DFT results

PET-OMat-S (machine-learned potential) gives CaRhFeAsP (space group Imm2) (+1.5% shear strain between [010] and [001]) a strain energy per atom of 0.482 meV per atom and a σ_shear of 0.615 GPa.
PBEsol predicts that Fe₅Co₂ (space group C2/m) (+3% uniaxial strain along [010], other dimensions held) (remark: doubtful) has a strain energy per atom of 8.413 meV per atom.
r²SCAN gives In₂Si₂O₇ (space group Fd3̄m) (-1% biaxial strain in the (001) plane) a strain energy per atom of 3.419 meV per atom and an average in-plane stress (tensile positive) of -5.361 GPa.
PBEsol gives RbInI₄O₁₂ (space group C2) (-0.5% biaxial strain in the (001) plane) a strain energy per atom of 0.287 meV per atom and an average in-plane stress (tensile positive) of -0.265 GPa.
PBEsol gives ordered TiIn₀.₈Ga₀.₂ (space group P4/mmm) (+3% uniaxial strain along [110], other dimensions held) (remark: doubtful) a strain energy per atom of 7.791 meV per atom.
PBEsol predicts that MgBi2O6 (space group P42/mnm) (+1.5% uniaxial strain along [110]) has a strain energy per atom of 1.825 meV per atom and a longitudinal stress in uniaxial tension (+) or compression (−) of 3.446 GPa.
r2SCAN+D4 gives C₆H₄ClNO (space group P2₁) (-2% biaxial strain in the (100) plane) a strain energy per atom of 0.534 meV per atom and an average in-plane stress (tensile positive) of -0.371 GPa.
PET-MAD-S 1.6 (machine-learned potential) predicts that LaZrN₂ (space group R3̄m) (+1.5% biaxial strain in the (0001) plane) has a strain energy per atom of 5.646 meV per atom and an average in-plane stress (tensile positive) of 4.073 GPa.
PET-OMat-S+D3(BJ) (machine-learned potential) predicts that Cd5Hg3S8 (space group P3m1) (-1.6% biaxial strain in the (11-20) plane) has a strain energy per atom of 2.933 meV per atom and an average in-plane stress (tensile positive) of -1.122 GPa.
PBEsol predicts that Mg₂ZnAs₂ (space group Ibam) (+3% uniaxial strain along [001]) has a strain energy per atom of 2.455 meV per atom and a longitudinal stress in uniaxial tension (+) or compression (−) of 1.339 GPa.
PBEsol predicts that Pb₃SnSe₃Te (space group Amm2) (-3% biaxial strain in the (001) plane, other dimensions held) has a strain energy per atom of 22.05 meV per atom and an average in-plane stress (tensile positive) of -4.324 GPa.
r²SCAN gives RbGaHf₂O₆ (space group P4/mmm) (+4.5% biaxial strain in the (110) plane) (remark: doubtful: two programs disagree under PBEsol) a strain energy per atom of 53.05 meV per atom.
r2SCAN+D3(BJ) gives C₂H₄O₂SSe (space group Pc) (-1% uniaxial strain along [010]) a strain energy per atom of 0.079 meV per atom and a longitudinal stress in uniaxial tension (+) or compression (−) of -0.229 GPa.
PET-OMat-S (machine-learned potential) predicts that Sn2Ge3Se2Te3 (space group Imm2) (+3% uniaxial strain along [001]) has a strain energy per atom of 1.878 meV per atom and a longitudinal stress in uniaxial tension (+) or compression (−) of 0.675 GPa.
PBEsol predicts that In3Ga2P2As3 (space group Imm2) (-2.4% biaxial strain in the (010) plane) has a strain energy per atom of 12.10 meV per atom and an average in-plane stress (tensile positive) of -3.244 GPa.
SevenNet-l3i5 (machine-learned potential) gives Sr₂Cu₂ZrSe₅ (space group C2/m) (+1.5% uniaxial strain along [010]) a strain energy per atom of 1.340 meV per atom and a longitudinal stress in uniaxial tension (+) or compression (−) of 1.200 GPa.
PET-OMat-S (machine-learned potential) gives Y₂OsPt₃Si₄ (space group P4̄m2) (+2.4% biaxial strain in the (001) plane) a strain energy per atom of 12.53 meV per atom and an average in-plane stress (tensile positive) of 4.781 GPa.
PBEsol predicts that CaCu5-type YCo₅ (+2% uniaxial strain along [11-20], other dimensions held) (remark: doubtful) has a strain energy per atom of 3.501 meV per atom.
PBEsol predicts that Mg₃BN₃ (space group P4/mmm) (+1% uniaxial strain along [001]) has a strain energy per atom of 0.786 meV per atom and a longitudinal stress in uniaxial tension (+) or compression (−) of 2.497 GPa.
r²SCAN predicts that MgTiF₆ (space group P3̄1c) (+1.5% uniaxial strain along [0001]) has a strain energy per atom of 0.699 meV per atom and a longitudinal stress in uniaxial tension (+) or compression (−) of 1.554 GPa.
EAM (force field) predicts that Pd₅Ag (space group C2/m) (+2% biaxial strain in the (001) plane, other dimensions held) has a strain energy per atom of 13.54 meV per atom and an average in-plane stress (tensile positive) of 6.723 GPa.
MACE-MPA-0 (machine-learned potential) gives WPd₆Ga (space group P4/mmm) (+2% biaxial strain in the (100) plane) a strain energy per atom of 8.395 meV per atom and an average in-plane stress (tensile positive) of 4.199 GPa.
PBEsol gives InGaPAs (space group Pmm2) (+1.6% biaxial strain in the (001) plane, other dimensions held) a strain energy per atom of 5.324 meV per atom and an average in-plane stress (tensile positive) of 2.240 GPa.
r²SCAN predicts that Cd₂ZnS₂Te (space group P3m1) (+1.5% uniaxial strain along [1-100]) has a strain energy per atom of 0.809 meV per atom and a longitudinal stress in uniaxial tension (+) or compression (−) of 0.722 GPa.
LDA gives CaFe₂Si₂ (space group I4/mmm) (-2% uniaxial strain along [001]) (remark: doubtful) a strain energy per atom of 1.778 meV per atom and a longitudinal stress in uniaxial tension (+) or compression (−) of -2.348 GPa.
r²SCAN gives GeSe₂ (space group Fdd2) (+2.4% biaxial strain in the (100) plane) a strain energy per atom of 2.728 meV per atom and an average in-plane stress (tensile positive) of 0.649 GPa.
MACE-MPA-0 (machine-learned potential) predicts that Hf₂Sn (space group I4/mmm) (-1.5% biaxial strain in the (001) plane) has a strain energy per atom of 4.423 meV per atom and an average in-plane stress (tensile positive) of -2.102 GPa.
CHGNet 0.3.0 (machine-learned potential) predicts that Ag₂GeTe₃ (space group Cmc2₁) (-3% biaxial strain in the (100) plane) (remark: doubtful: it relaxed to a cell whose proportions differ from the given one's by over 8%) has a strain energy per atom of 2.019 meV per atom and an average in-plane stress (tensile positive) of -0.272 GPa.
r²SCAN gives TbMnSb₂ (space group P4/nmm) (-1.2% biaxial strain in the (001) plane) (remark: doubtful: the cells may be in different spin or electronic states, so their differences needn't come from the stated change) a strain energy per atom of -37.49 meV per atom.
SevenNet-l3i5 (machine-learned potential) gives Nb₅V₂ (space group I4/mmm) (-1.2% biaxial strain in the (001) plane) a strain energy per atom of 2.197 meV per atom and an average in-plane stress (tensile positive) of -1.734 GPa.
MACE-MPA-0 (machine-learned potential) gives Y₂Ru₂O₇ (space group Fd3̄m) (-3% biaxial strain in the (001) plane) a strain energy per atom of 20.89 meV per atom and an average in-plane stress (tensile positive) of -9.283 GPa.
PET-OMat-S (machine-learned potential) predicts that LaZnSi₂ (space group P2₁/m) (+0.75% uniaxial strain along [100]) has a strain energy per atom of 0.320 meV per atom and a longitudinal stress in uniaxial tension (+) or compression (−) of 0.766 GPa.